Crystal  Space group  System  Theory  Result
orthorhombic Na₂ZnTe₂ (sodium zinc telluride)  #72  -  r²SCAN+rVV10  volume 28.2 Å³ per atom
trigonal Ba₂SnI₆ (barium tin iodide)  #157  -  r²SCAN+rVV10  E_form -1.55 eV atom⁻¹
InGa2AlSb4  Pmn21  -  HSE  computed Eg 0.74 eV
rhombohedral ScGaF₆ (scandium gallium fluoride)  #148  temperature: 300  Boltzmann equation in PET-MAD (on a structure that the potential relaxed and DFT didn't)  average lattice thermal conductivity at 300 K from the Boltzmann transport equation with a machine-learned potential 5.10 W m-1 K-1; κL along the highest-κL direction (BTE, MLIP, 300 K) 6.20 W m-1 K-1; lowest principal lattice thermal conductivity (LTC) at 300 K from a phonon BTE calculation with a machine learning potential (MLP) 4.60 W m-1 K-1; ratio of κL along the most conductive direction to that along the least conductive at 300 K (Boltzmann transport, ML interatomic potential) 1.34; mean phonon thermal conductivity κph at 300 K for isotopically pure material (Boltzmann transport, machine-learned force field) 5.10 W m-1 K-1; MLIP-BTE average phonon linewidth normalized by frequency at 300 K 2.9 %
KSnF3  Pmmn  -  r²SCAN+rVV10  density 3.78 g cm⁻³; formation energy ΔEcp relative to the most competing phases 8 meV per atom; crystal binding energy relative to isolated atoms 4.15 eV atom⁻¹
monoclinic ordered GeSe₀.₇₅S₀.₂₅  #6  -  r²SCAN+rVV10  electron band mass 0.30 m0
rhombohedral Li₇BiO₆ (lithium bismuth oxide)  #160  -  r²SCAN  electron band mass 0.55 m0
cubic intermetallic Lu₂RuZn  #225  -  r²SCAN  plasma energy ħω_p (r2SCAN) 5.00 eV; r2SCAN square-wire resistivity ρ (w = 8 nm, T = 300 K) 26.6 μΩ-cm; phonon contribution to the resistivity at 77 K (Ziman formula, r2SCAN meta-GGA) 3.06 μΩ-cm; phonon-limited temperature coefficient of resistivity α (r2SCAN, 300 K) 0.349 % per K; Drude relaxation time at 300 K (r2SCAN) 12.3 fs; ρ_max/ρ_min over crystal directions in r2SCAN 1